Calculated properties

When an O atom (bonded to 2 Ga and 1 Zn; to 2 Ga without the defect; 2.66 Å from the defect) at interstitial H (charge -1; as H on metal; nearest metals Zn at 1.6 Å, Ga at 1.8 Å, Ga at 2.9 Å, Zn at 3.1 Å and Zn at 3.2 Å) in amorphous Ga-Zn oxide (Ga:Zn = 2:1) is calculated with r²SCAN (remark: such values missed their lab check; a learned potential made the glass; usually not the lowest form at this charge), the ¹⁷O quadrupole coupling constant (C_Q) is -4.94 MHz and the quadrupolar asymmetry parameter ηQ is 0.85.

We ran r2SCAN on HSE06 geometries on substitutional Bi on the Si site (Bi_Si) in β-Si3N4 [P63/m] (charge -2, spin 1/2, about Cs symmetry, nucleus: Si with 4 N at 1.71 to 1.74 Å, 5.66 Å from the atom with the most spin, mean of 2 alike) (remark: the isotropic part lacks core polarization) and found that its isotropic ²⁹Si hyperfine parameter A_iso is -4.00 MHz and its anisotropic ²⁹Si hyperfine constant b (A∥ = a + 2b) is -0.20 MHz.

When thermal ALD of Ru on Ru(0001) from Ru(tmm)(CO)3, then H2O (doses: 10 Pa for 2 s then 100 Pa for 10 s, with 5 s purges, tmm: trimethylenemethane) is calculated with a mean-field microkinetic model on RPBE//rev-vdW-DF2 (worse than guessing on published processes) (remark: this model missed its lab check; the model has no sink for the precursor's carbon, so any that stays limits growth; self-limited growth, with solid C favoured), the net growth per cycle (GPC) of Ru at 300 °C is 0.15 atoms/nm².

When gaseous IrHF (name: fluorohydridoiridium) is calculated with binary-encounter-Bethe (BEB) theory on Hartree-Fock orbitals with an ωB97M-V threshold (remark: not checked against measurements; a ground state's spin is unsure), the total electron ionization cross section at 10 eV is 0.0399 Å², the total electron ionization cross section at 12 eV is 0.301 Å² and the total electron ionization cross section at 15 eV is 1.11 Å².

When substitutional Mg on the In site (Mg_In) in bixbyite In2O3 (on the In site with 6 O neighbours at a mean 2.19 Å, net spin 2 μB at charge +1 and 1 μB at charge 0) is calculated with HSE (remark: the same atoms are lower as another defect; the host also self-traps holes; such energies were too low in their lab check), the vertical valence-band-to-defect transition energy, initial charge +1 is 1.58 eV.

When cleavage fracture on (0001) planes in Sc [P63/mmc] (cut between atomic planes 2.59 Å apart) is calculated with PBEsol on rescaled r2SCAN geometries (remark: not checked against measurements), the relaxed cleavage energy (sum over both faces, 1×1 cell) is 2.80 J m-2, the unrelaxed cleavage energy (total for both faces) is 2.82 J m-2 and the rigid-block cohesive strength estimated at the separation of maximum traction in r2SCAN is 10.9 GPa.

When reacted RuO4 (split into O2Ru (on W) and 2 × O (on W)) on W(110), with half a layer of O in threefold hollows (2×1) (coverage 0.88 per nm²) is calculated with r2SCAN on r2SCAN+rVV10 geometries (remark: other products may be lower), the work function after adsorption is 5.31 eV.

When perovskite CaTiO3:Cd (1 Cd_Ca per 8 f.u.) (stress-free, space group Pm) is calculated with DD-PBE0 on r2SCAN+rVV10 geometries (remark: not checked against measurements), the calculated band-gap energy is 3.9 eV.

We ran HSE on V_O near the SiO2/Si0.75Ge0.25(110) interface, Si0.75Ge0.25 strained to Si (2.4 Å into the amorphous SiO2 from interface 1, at a site bonded to 2 Si) (remark: one site in one model) and found that its net spin magnetic moment in charge state +1 is 1 Bohr magnetons, its R_min(Si-Si) across the vacancy (charge +1) is 3.94 Å and its largest Hirshfeld-projected spin on any one atom, an Si atom, charge state +1 is 0.68 Bohr magnetons.

We ran G0W0@ωB97X-D3(BJ)//ωB97X-D3(BJ) on gaseous Hf(tBu)Cl3 (name: (tert-butyl)trichlorohafnium) (remark: not checked against measurements) and found that its IE of occupied level 13, numbered from the top with degenerate levels merged is 24.6 eV, its IE of occupied level 14, numbered from the top with degenerate levels merged is 25.1 eV and its IE of occupied level 15, numbered from the top with degenerate levels merged is 25.1 eV.

We ran HSE on interstitial O near the interfaces of the Hf0.5Zr0.5O2/SiO2 stack on Si(001) (2.6 Å into the amorphous SiO2 from interface 4, the lower (001) face of Si against SiO2, bonded to 1 O + 1 Si at charge 0, Fermi level at the VBM of Si, against O2 molecules) (remark: one site in one model; not converged with the cell's size; not checked against measurements) and found that its formation energy (q = 0) is 0.73 eV.

We ran r2SCAN+rVV10 on the reaction O-H* + La(iPrCp)3 → O-La(iPrCp)2* + iPrCpH (first ligand exchange) on (101) face of α-cristobalite (SiO2) bearing 4.9 single silanols (≡Si–OH) per square nanometre (1.63 nm² cell) and found that its length of the newly formed La–O bond in the product is 2.21 Å.